Task: estimate the r2SCAN, intrinsic part, bands filled at 300 K result for zeta-Ta4C3.
Answer: r²SCAN intrinsic SHC for a spin current polarized along its flow direction 33 ħ/e S/cm and r2SCAN SHC -619 ħ/e S/cm